Computed values

formula	symmetry	system	functional	result
hexagonal Y2Ag intermetallic	P-62m, No. 189	-	DFT (PBEsol)	DOS near E_F (about ±0.4 eV) 0.983 states/eV per atom
HfPtNiZn	I-4m2	-	rVV10	DOS near E_F (about ±0.4 eV) 0.502 states/eV per atom
Fe7Ni	R-3m	-	DFT (r2SCAN)	DOS near E_F (about ±0.4 eV) 0.572 states/eV per atom; spin polarization near the Fermi level -52.11 %; maximum local spin moment 2.958 Bohr magnetons
monoclinic ZrCu6Ga6 intermetallic	C2/m, No. 12	V_Cu^{×} (site 1 of 2), 26-atom supercell	BEEF-vdW	DOS near E_F (about ±0.4 eV) 0.292 states/eV per atom
tetragonal Ba2Ag3InAl4 intermetallic	P-4m2, No. 115	V_Al^{×} (site 3 of 3), 30-atom supercell	DFT (PBEsol)	DOS near E_F (about ±0.4 eV) 0.563 states/eV per atom
orthorhombic Ta10Ge5Si	F222, No. 22	-	hybrid DFT (HSE06)	DOS near E_F (about ±0.4 eV) 0.304 states/eV per atom
tetragonal Ba2YAg3Bi4 intermetallic	P-4m2, No. 115	-	rev-vdW-DF2	DOS near E_F (about ±0.4 eV) 0.424 states/eV per atom
trigonal Zr2Ta2AlC3 (zirconium tantalum aluminum carbide)	P3m1, No. 156	-	r2SCAN+SOC	DOS near E_F (about ±0.4 eV) 0.309 states/eV per atom